HSE06 gives HfZr3Au8 in Immm a density of states N(E) averaged over approximately EF ± 0.4 eV of 0.358 states/eV per atom. rVV10 predicts that Sr8RuIr3 in Pm-3m has a density of states N(E) averaged over approximately EF ± 0.4 eV of 0.784 states/eV per atom. LDA (VWN) predicts that TiAg in P4/mmm has a density of states N(E) averaged over approximately EF ± 0.4 eV of 1.243 states/eV per atom. HSE06 gives Sc2AgF8 in C2/m a density of states N(E) averaged over approximately EF ± 0.4 eV of 0.192 states/eV per atom. MS0 predicts that Ba4Ga4AlSi3 in I-42m has a density of states N(E) averaged over approximately EF ± 0.4 eV of 0.398 states/eV per atom. GGA-PBEsol gives Sc4AsS3 in I4/mmm a density of states N(E) averaged over approximately EF ± 0.4 eV of 0.458 states/eV per atom, a GH of 60.68 GPa, a Hill Young's modulus EH of 152.6 GPa, a C11 of 252.8 GPa, a C12 of 30.05 GPa and a C13 of 30.34 GPa. GGA-PBEsol predicts that Y3ScO in Pm-3m has a density of states N(E) averaged over approximately EF ± 0.4 eV of 1.125 states/eV per atom. r²SCAN predicts that W4AlB in I422 has a density of states N(E) averaged over approximately EF ± 0.4 eV of 0.552 states/eV per atom, a maximum phonon frequency at Γ (simulation cell) of 521.6 1/cm and a W2B–W2Al mixing energy (I4/mcm endmembers as reference) of 104.1 meV per atom. r2SCAN+SOC predicts that Sn3Si4Ge7 in R3m has a density of states N(E) averaged over approximately EF ± 0.4 eV of 0.050 states/eV per atom. vdW-DF2 predicts that Ti5MoCN5 in P3m1 has a density of states N(E) averaged over approximately EF ± 0.4 eV of 0.511 states/eV per atom. r2SCAN+SOC predicts that Hf2SnBi3 in P-4m2 has a density of states N(E) averaged over approximately EF ± 0.4 eV of 0.401 states/eV per atom. rVV10 predicts that Cu2VTe4 in P-42m has a density of states N(E) averaged over approximately EF ± 0.4 eV of 0.695 states/eV per atom, a GH of 8.54 GPa, a Hill Young's modulus EH of 23.01 GPa, a C11 of 47.24 GPa, a C12 of 14.77 GPa and a C13 of 17.77 GPa. r²SCAN predicts that IrRhPt10 in C2/m has a density of states N(E) averaged over approximately EF ± 0.4 eV of 1.445 states/eV per atom, a maximum phonon frequency at Γ (simulation cell) of 204.2 1/cm and a RhPt5–IrPt5 mixing energy (Cmmm endmembers as reference) of -1.986 meV per atom. TPSS predicts that PtSiGe in Pmn2_1 has a density of states N(E) averaged over approximately EF ± 0.4 eV of 0.355 states/eV per atom and a PtGe2–PtSi2 mixing energy (Pnnm endmembers as reference) of -0.141 meV per atom. rMS-RPBEl predicts that Sn2Mo2SSe7 in P3m1 (on the lattice of Ti2Mo2SSe7) has a density of states N(E) averaged over approximately EF ± 0.4 eV of 0.324 states/eV per atom. r2SCAN+SOC gives SrZn4Pd in P-6m2 a density of states N(E) averaged over approximately EF ± 0.4 eV of 0.469 states/eV per atom and a SrZn5–SrPd5 mixing energy (P6/mmm endmembers as reference) of -113.4 meV per atom. r²SCAN predicts that Cd5Sn3Se8 in R-3m (-1.5% biaxial strain in the (0001) plane) has a density of states N(E) averaged over approximately EF ± 0.4 eV of 0.135 states/eV per atom, a ΔE vs. the undeformed cell of 3.366 meV per atom and a mean biaxial stress (tension positive) of -1.486 GPa. rMS-RPBEl gives Cd3HgO4 in Pm-3m a density of states N(E) averaged over approximately EF ± 0.4 eV of 0.111 states/eV per atom and a CdO–HgO mixing energy (Fm-3m endmembers as reference) of 1.184 meV per atom. r²SCAN predicts that Y2SiGe in Amm2 has a density of states N(E) averaged over approximately EF ± 0.4 eV of 0.475 states/eV per atom, a maximum phonon frequency at Γ (simulation cell) of 297.0 1/cm and an YSi–YGe mixing energy (Cmcm endmembers as reference) of 7.424 meV per atom. revTPSS predicts that IrPt4 in I4/m has a density of states N(E) averaged over approximately EF ± 0.4 eV of 1.398 states/eV per atom. optB88-vdW predicts that TaNb3W2Zn2 in I4mm has a density of states N(E) averaged over approximately EF ± 0.4 eV of 0.550 states/eV per atom. HSE06 predicts that Fe6BSi2 in P-62m has a density of states N(E) averaged over approximately EF ± 0.4 eV of 0.293 states/eV per atom, a spin polarisation of the electronic states near the Fermi level of -36.20 % and a highest spin magnetic moment among all atomic sites of 2.735 μ_B. r²SCAN predicts that Nb2Au in P-1 has a density of states N(E) averaged over approximately EF ± 0.4 eV of 0.853 states/eV per atom and a maximum phonon frequency at Γ (simulation cell) of 222.3 1/cm. r2SCAN+D3(BJ) gives Hf2ZrTe4SSe in Cm a density of states N(E) averaged over approximately EF ± 0.4 eV of 0.192 states/eV per atom and a Hf2ZrS5Se–Hf2ZrTe5Se mixing energy (Cm endmembers as reference) of 10.37 meV per atom.